Calculated properties

CoZr<sub>2</sub> in #140 / r2SCAN / ⟨V<sub>Bader</sub>⟩(Zr): 18.0 Å3 / ⟨V<sub>Bader</sub>⟩(Co): 19.9 Å3
RhCa<sub>3</sub>Si<sub>3</sub> in #63 / r2SCAN / ⟨q<sub>Bader</sub>⟩(Ca): 1.34 e / ⟨q<sub>Bader</sub>⟩(Rh): -1.22 e / ⟨q<sub>Bader</sub>⟩(Si): -0.93 e
Ir2Ga9 in Pc / r2SCAN / 46 component of the elastic stiffness tensor in Voigt notation: -9.6 GPa
SnGaPd<sub>4</sub>Sc<sub>2</sub> in #166 / r2SCAN / lightness in the CIE L*a*b* color space: 69 / a* coordinate in CIELAB color space: 16 / b* value: 6 / metric chroma C*<sub>ab</sub>: 18
NbW8 in I4/mmm / r2SCAN / real dielectric function ε<sub>1</sub>(633 nm): 0.48 / absorptive part ε<sub>2</sub> of the complex permittivity for 633 nm light: 26
La2CoAuC in P4/mmm / r2SCAN / number of electrons in occupied 5d states per La atom: 2.1 / DOS-weighted average of E − E<sub>F</sub> over occupied La 5d states: -2.48 eV / number of electrons in occupied 4f states per La atom: 0.2 / DOS-weighted average of E − E<sub>F</sub> over occupied La 4f states: -2.15 eV / number of electrons in occupied 3d states per Co atom: 7.7 / DOS-weighted average of E − E<sub>F</sub> over occupied Co 3d states: -2.22 eV
Sc4C2P in Cmcm / r2SCAN / number of interstitial electrons per formula unit: 0.08
thiospinel Ni2CoS4 in Fd-3m / r2SCAN / logarithmic derivative of the magnetic moment with respect to volume: 2.38 / bulk modulus: 87.3 GPa
Na<sub>3</sub>Ce<sub>2</sub>C<sub>4</sub>O<sub>12</sub>F in #194 / r2SCAN+U shifted to the HSE06 gap / direct absorption onset at α = 1 μm⁻¹: 6.70 eV / computed energy difference ΔE (absorption onset minus band gap): 2.08 eV / direct absorption onset at α = 10 μm⁻¹: 7.70 eV / absorption coefficient at 589 nm from direct transitions: 0.00 per μm / ideal PCE at 0.5 μm absorber thickness (direct transitions only): 0.0 %
Co2Pt in I4/mmm / r2SCAN / reflectance at 450 nm: 67 % / reflectance at 550 nm: 67 % / reflectance at 633 nm: 68 % / reflectance at 650 nm: 68 %
SnB<sub>4</sub>S<sub>7</sub> in #31 / r2SCAN / r²SCAN bandgap excluding SOC: 2.50 eV
PdCu6Ge2 in Immm / r2SCAN / Im ε<sub>inter</sub> at ħω = 3 eV: 10 / Im ε<sub>inter</sub> at ħω = 5 eV: 7.3
TeSeF in #2 / r2SCAN+rVV10 (remark: metallic, and in good metals electrons carry most of the heat) / B/G: 1.75 / longitudinal wave speed c<sub>L</sub>: 2.85 km/s / v<sub>t</sub>: 1.62 km/s / average sound speed v<sub>avg</sub>: 1.80 km/s / Debye temperature θ<sub>D</sub>: 191 K / minimum lattice thermal conductivity: 0.43 W/(m K)
InGdCl<sub>6</sub> in #5 / r2SCAN+rVV10 / formation energy relative to the convex hull: 47 meV atom⁻¹ / E<sub>coh</sub>: 3.88 eV atom⁻¹ / ρ<sub>calc</sub>: 3.55 g/cc
ZnNi<sub>2</sub>Si<sub>2</sub> in #164 / r2SCAN / ⟨q<sub>Bader</sub>⟩(Ni): -0.56 e / ⟨q<sub>Bader</sub>⟩(Zn): 0.40 e / ⟨q<sub>Bader</sub>⟩(Si): 0.36 e
TiNaRb<sub>2</sub>OF<sub>5</sub> in #107 / r2SCAN / NN Ti–O separation: 1.70 Å / NN Ti–F separation: 1.94 Å / NN Na–F separation: 2.29 Å / NN Rb–F separation: 2.95 Å
TaBaP in #129 / r2SCAN+rVV10 / Ta quadrupolar coupling constant C<sub>Q</sub> (absolute value): 1000 MHz / frequency of the uppermost Ta NQR line: 214 MHz / electric field gradient V<sub>zz</sub> at P: -1.01 ×10²¹ V/m² / P-site field-gradient asymmetry parameter: 0.00
RuSrBaO<sub>4</sub> in #107 / r2SCAN / paramagnetic Curie temperature θ<sub>p</sub>: 370 K
C3H13CaO11P in P21 / r2SCAN+rVV10 / ⟨q<sub>Bader</sub>⟩(Ca): 1.69 e / ⟨q<sub>Bader</sub>⟩(H): 0.50 e / ⟨q<sub>Bader</sub>⟩(C): 0.91 e / ⟨q<sub>Bader</sub>⟩(P): 3.86 e / ⟨q<sub>Bader</sub>⟩(O): -1.35 e
Np<sub>2</sub>SrK<sub>2</sub>O<sub>7</sub> in #139 / r2SCAN+U / mean atomic volume: 17 A^3/atom
CuMn<sub>2</sub>Fe<sub>3</sub>P<sub>6</sub>O<sub>24</sub> in #1 / r2SCAN+U / mean atomic volume: 12 A^3/atom
Ca3CoMnO6 in C2/c / r2SCAN+U / paramagnetic Curie temperature θ<sub>p</sub>: -40 K
H<sub>14</sub>SiC<sub>4</sub>N<sub>2</sub>F<sub>6</sub> in #2 / r2SCAN+rVV10 / energy separation between the two highest valence bands: 0.01 eV
NbRaRbS<sub>4</sub> in #11 / r2SCAN+rVV10 / mean atomic volume: 31 A^3/atom